Simulation summary

La3SnP4 (Pm-3m, cubic) | HSE (remark: doubtful: it includes the strain energy of another functional's geometry) | ΔE_f: -1.24 eV atom⁻¹
Y2ScInN4 (I4/mmm, tetragonal) | r²SCAN | ΔE_f: -1.50 eV atom⁻¹
NaBaHgSb (F-43m, cubic), using the NaCaHgSb cell parameters | r²SCAN | ⟨d_NN⟩: 3.278 Å | average Ba-site bond length (8 nearest neighbors): 3.278 Å
Sc4PSb3 (Cmmm, orthorhombic) | r²SCAN (remark: without LO-TO splitting) | maximum zone-center phonon frequency (no LO-TO splitting): 274 cm⁻¹
Zr3S2Se4 (R3, rhombohedral), -1% axial strain in the [0001] direction | rVV10 | lowest q = 0 optical phonon frequency ν_opt (minus sign if imaginary): 60.59 cm⁻¹
scheelite-type HfSiO4 (I4_1/a, tetragonal), +1.2% (110) biaxial strain | HSE12s | calculated minimum vertical band gap: 7.049 eV
Sr2CaPbTe4 (P2/m, monoclinic), +0.5% axial strain in the [001] direction | r²SCAN | lowest q = 0 optical phonon frequency ν_opt (minus sign if imaginary): 41.15 cm⁻¹ | orientationally averaged electronic relative permittivity ε_r,∞: 7.007 | n_avg (long-wavelength limit, mean over directions): 2.647
NbS2Br2 (P-1) | r2SCAN+D3(BJ)-ATM | cell volume per atom: 24.7 Å³ per atom
AuCu4 (I4/m, tetragonal) | PET-OMAD-S (machine-learned potential) (remark: without LO-TO splitting) | maximum zone-center phonon frequency (no LO-TO splitting): 210 cm⁻¹
Nb3Au (P4/mmm, tetragonal) | MS-PBEl | electronic density of states near the Fermi level (within about 0.2 eV): 0.931 states/eV per atom | mean magnitude of the group velocity on the Fermi surface: 3.630 10⁵ m/s
GeSiC2 (P-6m2, hexagonal), +0.5% axial strain in the [11-20] direction | rev-vdW-DF2 | cell volume per atom: 15.1 Å³ per atom
Y3Co2Ga (P4/mmm) | HLE17 | calculated E_g: 0.00 eV